Task: estimate the PET-OMAD-S (machine-learned potential) result for Mg2LuWO6 (C2/m, #12).
Answer: G_H 51.90 GPa, E_Hill 137.4 GPa, Hill-averaged Poisson ratio 0.324, isotropic aggregate V_P 5.323 km/s, polycrystalline shear wave velocity 2.718 km/s and Debye temperature derived from elastic moduli 397.1 K

Q: What does PET-OMat-S (machine-learned potential) give for Ti2WRu4Co (C2/m, #12)?
A: The G_H is 53.22 GPa, the E_Hill is 148.1 GPa, the Hill-averaged Poisson ratio is 0.391, the isotropic aggregate V_P is 5.243 km/s, the polycrystalline shear wave velocity is 2.218 km/s and the Debye temperature derived from elastic moduli is 307.9 K.

Q: What does PET-OMat-S (machine-learned potential) give for MoCo2 (I41/amd, #141)?
A: The G_H is 102.3 GPa, the E_Hill is 266.2 GPa, the C11 is 312.2 GPa, the C12 is 180.0 GPa, the C13 is 175.9 GPa and the C33 is 316.5 GPa.

Task: estimate the MACE-MPA-0 (machine-learned potential) result for Ta7Cr (I4/mmm, #139) (in the V7Cr lattice).
Answer: G_H 48.50 GPa, E_Hill 141.6 GPa, C11 681.5 GPa, C12 491.2 GPa, C13 564.4 GPa and C33 635.0 GPa

Task: estimate the SevenNet-0+D3(BJ) (machine-learned potential) result for Zr2PdS6 (P-1, #2) (remark: doubtful: it relaxed to a cell whose proportions differ from the given one's by over 8%).
Answer: G_H 23.49 GPa, E_Hill 61.65 GPa and Hill-averaged Poisson ratio 0.312

Q: What does DFT-r2SCAN give for AgGaGeSe4 (I-4, #82)?
A: The G_H is 18.83 GPa, the E_Hill is 48.06 GPa, the C11 is 51.54 GPa, the C12 is 21.18 GPa and the C13 is 31.64 GPa.

Task: estimate the SevenNet-l3i5 (machine-learned potential) result for PtCo3Ga4 (R3, #146).
Answer: G_H 51.08 GPa, E_Hill 137.9 GPa, C11 211.8 GPa, C12 115.0 GPa, C13 121.7 GPa and C33 240.7 GPa

Q: What does MACE-MPA-0 (machine-learned potential) give for LiAg3 (Pm-3m, #221)?
A: The G_H is 23.43 GPa, the E_Hill is 62.47 GPa, the C11 is 77.75 GPa, the C12 is 54.73 GPa, the C44 is 37.57 GPa and the Hill-averaged Poisson ratio is 0.333.

Q: What does PET-OMat-S (machine-learned potential) give for Lu2Co3NiSi4 (Ibam, #72) (Ibam ordering, 50% unlike pairs)?
A: The G_H is 83.35 GPa, the E_Hill is 210.1 GPa, the Γ-point frequency of the computational cell's topmost phonon branch is 434.1 cm⁻¹, the energy per atom referenced to the C222 atomic arrangement is 0.658 meV atom⁻¹, the Hill-averaged Poisson ratio is 0.260 and the isotropic aggregate V_P is 5.629 km/s.

Q: What does MACE-MPA-0 (machine-learned potential) give for HfCo7 (P-6m2)?
A: The G_H is 61.23 GPa, the E_Hill is 165.4 GPa, the C11 is 272.9 GPa, the C12 is 162.8 GPa, the C13 is 116.3 GPa and the C33 is 322.0 GPa.

Q: What does PET-OMat-S (machine-learned potential) give for W5V2 (I4/mmm, #139)?
A: The G_H is 98.64 GPa, the E_Hill is 262.6 GPa, the C11 is 422.7 GPa, the C12 is 176.7 GPa, the C13 is 177.0 GPa and the C33 is 424.4 GPa.

Task: estimate the SevenNet-l3i5 (machine-learned potential) result for Ti2WCo6Ni3 (R3m).
Answer: G_H 64.05 GPa, E_Hill 173.7 GPa, C11 293.9 GPa, C12 165.3 GPa, C13 137.5 GPa and C33 339.5 GPa